Calculated properties

| crystal | space group | system | functional | remark | surface formation energy [J/m^2] | experiment |
|---|---|---|---|---|---|---|
| (1 0 0) MoPtNi2 surface | #119 | 3.6 Å film | BEEF-vdW | doubtful: it includes the strain energy of another functional's geometry | 2.41 | - |
| Ti4AlSiN2 | P-6m2 | (11-20) surface, 4.4 Å film | HSE12s | doubtful: it includes the strain energy of another functional's geometry | 2.30 | - |
| (1 1 0) W2PtPd3 surface | #25 | 9.0 Å film | EAM (force field) | - | 1.79 | - |
| (1 0 0) La3B4 surface | #71 | 4.8 Å film | HSE06 | doubtful: it includes the strain energy of another functional's geometry | 1.41 | - |
| (0001) Ir2Rh surface | #164 | 13.2 Å film | PBEsol | - | 2.64 | - |
| (1 1 0) NbVMn2 surface | #123 | 6.2 Å film | SevenNet-0 (machine-learned potential) | - | 2.64 | - |
| In2PSb | Cm | (010) surface, 6.6 Å film | HSE06 | - | 0.52 | - |
| (1 1 0) Ti2TaMn surface | #123 | 4.2 Å film | rev-vdW-DF2 | doubtful: it includes the strain energy of another functional's geometry | 2.30 | - |
| Au | C2/m | (110) surface, 9.9 Å film | rMS-RPBEl | doubtful: it includes the strain energy of another functional's geometry | 0.69 | Au (Fm-3m): mean surface energy 1.35 J/m² |
| (0 1 0) GaAlB2P4 surface | #8 | 3.5 Å film | PET-OMat-S (machine-learned potential) | - | 0.66 | - |
| (1 1 1) Ti3In surface | #221 | 4.7 Å film | PET-OMAD-S (machine-learned potential) | - | 1.61 | - |
| (1 1 0) Mg4GaSn5 surface | #123 | 9.4 Å film | PET-MAD-S 1.6 (machine-learned potential) | - | 0.48 | - |
| (0 1 0) TiRh6Al5 surface | #65 | 19.0 Å film | LDA | doubtful: it includes the strain energy of another functional's geometry | 1.97 | - |
| (0 0 1) Fe2Ir surface | #12 | 17.5 Å film | r²SCAN | - | 2.61 | - |
| (1 1 0) YAgS2 surface | #12 | 11.5 Å film | r2SCAN+D3(BJ)-ATM+SOC | doubtful: it includes the strain energy of another functional's geometry | 0.80 | - |
| (0 1 0) LaRuSi2 surface | #11 | 6.1 Å film | vdW-DF2 | doubtful: it includes the strain energy of another functional's geometry | 1.04 | - |
| (11-20) NiAs-type BaO surface | #194 | 11.2 Å film | r²SCAN | - | 0.66 | - |
| (1 1 0) Y2PtIn surface | #123 | 5.0 Å film | r2SCAN+SOC | - | 0.96 | - |
| (1 1 0) YAg8 surface | #139 | 18.6 Å film | PBEsol | - | 1.04 | - |
| (1 1 0) Hf2ZrNi surface | #123 | 8.9 Å film | HSE12 | doubtful: it includes the strain energy of another functional's geometry | 1.64 | - |
| (0 0 1) TiSiO4 surface | #113 | 17.1 Å film | MACE-MPA-0+D3(BJ) (machine-learned potential) | - | 2.39 | - |
| Zr2CoSi | Pmc21 | (010) surface, 15.9 Å film | MS-PBEl | doubtful: it includes the strain energy of another functional's geometry | 2.04 | - |
| (1 1 0) TiNb surface | #129 | 9.2 Å film | LDA | doubtful: it includes the strain energy of another functional's geometry | 2.13 | - |
| TiVZn4 | P4/mmm | (110) surface, 5.8 Å film | PBEsol | - | 1.77 | - |